At the RPBE//rev-vdW-DF2 level, the reaction SiClN(CH₃)₂* → N(CH₃)₂* + SiCl* on Ni-terminated δ-Ni₂Si(100) (axes b < a < c) (remark: not checked against measurements) shows a reaction energy (each species adsorbed separately) of 0.23 eV.
According to r2SCAN with half a core hole, an O atom (neighbours In at 2.11 Å (which has 5 O), In at 2.25 Å (6 O), In at 2.25 Å (5 O), In at 2.30 Å (5 O)) in amorphous In-Ga-Zn-O (In:Ga:Zn = 10:1:1) (non-defective cell, melt-quench realization 4, spectrum broadened by 1 eV, photon energies calibrated using the experimental ZnO peak) (remark: not checked against measurements; a learned potential made the glass) has a peak cross-section of the O K-edge absorption (1st of 2 peaks) of 1.32 Mb and a peak cross-section of the O K-edge absorption (2nd of 2 peaks) of 1.03 Mb.